Computed values

* trigonal GaCaGeH [P3m1], on the lattice of CaAlGeH: PBE0 calculated Eg (direct) 2.216 eV